Calculated properties

amorphous InGaZnO_x (In/Ga/Zn molar ratio 2/1/1), O atom (bonded to 1 In, 1 Ga and 1 Zn; 3.97 Å from the defect) at an O vacancy holding one H (charge +1; as H on metal; the missing O was bonded to 1 Ga and 2 Zn; nearest metals Ga at 1.9 Å, Zn at 2.0 Å, Zn at 2.8 Å, Zn at 3.0 Å and Zn at 3.3 Å) | r2SCAN meta-GGA (remark: such values missed their lab check; a learned potential made the glass) | quadrupole coupling C_Q of ¹⁷O: 5.08 MHz | field-gradient asymmetry η: 0.05
otherwise clean silicon (001)-(2×1) surface whose top atomic layer is germanium, reaction PHC(CH3)3* → PC(CH3)3* + H* (decomposition of an adsorbed fragment; the group's H moves to a surface Ge atom that is three or more bonds from its site, and its P atom bonds to a surface Ge atom that is two bonds from its site) at the two atoms of one dimer (Ge-PHC(CH3)3 and Ge-H), lateral cell area of 2.36 nm² | RPBE//r2SCAN+rVV10 (remark: not checked against measurements) | reaction energy: 0.33 eV
aqueous-phase oxidation, with HO2⁻ as the oxidant, of the silicon–germanium bond in the Si(OSiH3)2(GeH3)-GeH3 cluster used to model SiGe under its native oxide, stepwise oxidation mechanism, 3 additional explicit waters, etchant concentration 1 mol/L | ωB97M-V/SMD//B3LYP-D4 (remark: this method missed its lab check; rough, as its top isn't a saddle; ωB97M-V's barriers for Ge and SiGe are far above those from measured etch rates) | Gibbs energy barrier at 25 °C (largest rise from the reactants or any minimum reached first): 33.5 kJ/mol | log10 of the Eyring rate per bond in s⁻¹ (25 °C, 1 mol/L of etchant): 6.9 | log10 of the second-order Eyring rate constant per bond in L mol⁻¹ s⁻¹ (25 °C, dilute limit): 6.9
Si-doped In2O3 (Ia-3, 9.5×10²⁰ cm⁻³, 3.12% of In sites substituted), neutral dopant in a periodic supercell, site coordinated by 6 O, undoped r2SCAN lattice parameters, site symmetry -3, without SOC | TASK on r2SCAN geometries (remark: the same calculation in HSE06 missed its lab check; another form is close in energy, and other methods may prefer it) | Fermi level above the valence band edge: 3.649 eV | rise of the absorption edge: 0.994 eV | optical effective mass of the electrons: 0.404 m_e | unscreened plasma energy: 1.80 eV
the aqueous cleavage of the Si-N bond of Si(NH2)2(OH)-N(SiH3)2 (a cluster model of silicon nitride) by HF with H3O⁺, 3 further explicit waters, etchant at 1 mol/L, its parts already together, associative path | PBE0-D3(BJ)/SMD//B3LYP-D4 (remark: this method missed its lab check; probably overstates the barrier, as another protonated group would leave first; ωB97M-V's Si-N barriers are far below those from measured etch rates) | Gibbs energy barrier at 25 °C (largest rise from the reactants or any minimum reached first): 38.6 kJ/mol | log10 of the Eyring rate per bond in s⁻¹ (25 °C, 1 mol/L of preassociated etchant): 6.0
Sc-doped wurtzite AlN with Sc on 16.7% of cation sites, filling adjacent (0001) planes one after another, Al40Sc8N48 cell at its equilibrium lattice parameters | DFT (PBEsol) (remark: the same calculation in r2SCAN+rVV10 missed its lab check) | optical permittivity perpendicular to c: 5.06 | optical permittivity along c: 5.17
NiAl (110), bare, reaction Hf(NMe2)4 → Hf(NMe2)3* + NMe2* (Hf(NMe2)4 = tetrakis(dimethylamido)hafnium), slab cell with a surface area of 0.92 nm² | optB88-vdW//r2SCAN+rVV10 (remark: not checked against measurements) | reaction energy (from the separated reactants to the adsorbed products): -1.56 eV
clean copper (111) versus OH-terminated amorphous HfO2 (6.7 OH/nm²), initial uptake of tetrakis(tert-butoxo)hafnium after the inhibitor (dimethylamino)trimethylsilane (100 Pa; a layer with a one-molecule gap in each cell wherever it stays), 10 Pa precursor partial pressure | transition-state theory on r2SCAN+rVV10 (no better than guessing on published processes) (remark: this method missed its lab check on sticking probabilities; first steps on ideal surfaces, not a film's selectivity; one patch of a glass that a learned potential made; this approach missed its lab check on selectivity; uptake on HfO2 is rough) | log10 of the uptake rate on Cu(111) over that on HfO2 (150 °C): 14.3 | log10 of the uptake rate on Cu(111) over that on HfO2 (250 °C): 12.6